| crystal | symmetry | case | method | result | experiment |
|---|---|---|---|---|---|
| ordered Zn0.5Cd0.5S0.5Se0.25Te0.25 | No. 5 | 1 + 1 superlattice | DFT-r2SCAN | onset of strong absorption (10 per μm) 3.003 eV; reflectance at 589 nm 21.51 %; refractive index at 589 nm 2.716; extinction coefficient at 589 nm 0.182; refractive index at 193 nm 2.008; extinction coefficient at 193 nm 1.909 | - |
| Mg4ZnHgAs4 | P3m1 | 1 + 1 superlattice | r2SCAN+D3(BJ) | onset of strong absorption (10 per μm) 1.779 eV; reflectance at 589 nm 41.51 %; refractive index at 589 nm 4.331; extinction coefficient at 589 nm 1.094; refractive index at 193 nm 1.176; extinction coefficient at 193 nm 2.583 | - |
| Mg2C3 | No. 12 | - | M11-L | onset of strong absorption (10 per μm) 3.249 eV; reflectance at 589 nm 23.64 %; refractive index at 589 nm 2.893; extinction coefficient at 589 nm 0.000; refractive index at 193 nm 1.319; extinction coefficient at 193 nm 1.140 | - |
| CuHg2BSe4 | No. 82 | - | DFT-HSE06 | onset of strong absorption (10 per μm) 1.831 eV; reflectance at 589 nm 32.59 %; refractive index at 589 nm 3.534; extinction coefficient at 589 nm 0.644; refractive index at 193 nm 2.173; extinction coefficient at 193 nm 1.840 | - |
| ordered Hf0.5Zr0.5SnS4 | No. 11 | 2 + 2 superlattice | r2SCAN+D3(BJ) | onset of strong absorption (10 per μm) 2.049 eV; reflectance at 589 nm 29.23 %; refractive index at 589 nm 3.269; extinction coefficient at 589 nm 0.503; refractive index at 193 nm 2.569; extinction coefficient at 193 nm 2.154 | - |
| HfGeO4 | No. 88 | - | DFT-PBEsol | onset of strong absorption (10 per μm) 4.649 eV; reflectance at 589 nm 14.60 %; refractive index at 589 nm 2.237; extinction coefficient at 589 nm 0.000; refractive index at 193 nm 2.978; extinction coefficient at 193 nm 0.785 | - |
| ordered CuAl0.5Ga0.5S2 | No. 82 | 1 + 1 superlattice | PBEsol+D3(BJ) | onset of strong absorption (10 per μm) 2.333 eV; reflectance at 589 nm 28.74 %; refractive index at 589 nm 3.301; extinction coefficient at 589 nm 0.177; refractive index at 193 nm 2.325; extinction coefficient at 193 nm 1.894 | - |
| α-PbO2-type SnO2 | - | - | DFT-PBEsol | onset of strong absorption (10 per μm) 3.409 eV; extinction coefficient at 589 nm 0.163; refractive index at 193 nm 2.244 | SnO2 (rutile, P42/mnm): refractive index 2.006 |
| GeSe2 | I-42d | - | evGW@r2SCAN | onset of strong absorption (10 per μm) 3.646 eV; reflectance at 589 nm 20.20 %; refractive index at 589 nm 2.633; extinction coefficient at 589 nm 0.000; refractive index at 193 nm 2.397; extinction coefficient at 193 nm 2.184 | GeSe2 (phase not stated): refractive index 2.65 (at 589 nm, least principal value) |
| Sr2H2O2ClBr | No. 156 | - | DD-RSH-CAM | onset of strong absorption (10 per μm) 8.616 eV; reflectance at 589 nm 5.426 %; refractive index at 589 nm 1.607; extinction coefficient at 589 nm 0.000; refractive index at 193 nm 1.768; extinction coefficient at 193 nm 0.000 | - |
| CuHg2BSe2S2 | No. 81 | 2 + 2 superlattice | DFT-r2SCAN | onset of strong absorption (10 per μm) 1.511 eV; reflectance at 589 nm 34.60 %; refractive index at 589 nm 3.480; extinction coefficient at 589 nm 1.102; refractive index at 193 nm 1.982; extinction coefficient at 193 nm 1.631 | - |
| Rb6TeSe5 | No. 157 | - | rMGGAC | onset of strong absorption (10 per μm) 3.739 eV; reflectance at 589 nm 10.23 %; refractive index at 589 nm 1.941; extinction coefficient at 589 nm 0.014; refractive index at 193 nm 2.325; extinction coefficient at 193 nm 1.060 | - |
| KTaO3 | No. 221 | - | MS0 | onset of strong absorption (10 per μm) 3.255 eV; reflectance at 589 nm 16.84 %; refractive index at 589 nm 2.392; extinction coefficient at 589 nm 0.000; refractive index at 193 nm 1.636; extinction coefficient at 193 nm 1.893 | refractive index 2.216 (single crystal) |
| Ag2SiTeSe2 | No. 36 | - | B3PW91 | onset of strong absorption (10 per μm) 2.747 eV; reflectance at 589 nm 25.56 %; refractive index at 589 nm 3.045; extinction coefficient at 589 nm 0.017; refractive index at 193 nm 2.156; extinction coefficient at 193 nm 1.844 | - |
| BaPbTi2O6 | No. 99 | 2 + 2 superlattice | DFT-PBEsol | onset of strong absorption (10 per μm) 3.030 eV; reflectance at 589 nm 23.71 %; refractive index at 589 nm 2.898; extinction coefficient at 589 nm 0.009; refractive index at 193 nm 2.205; extinction coefficient at 193 nm 1.649 | - |
| ordered Ag2SiTe0.5S0.5Se2 | No. 26 | 2 + 2 superlattice | DFT-HSE06 | onset of strong absorption (10 per μm) 2.812 eV; reflectance at 589 nm 22.46 %; refractive index at 589 nm 2.797; extinction coefficient at 589 nm 0.103; refractive index at 193 nm 2.187; extinction coefficient at 193 nm 1.608 | - |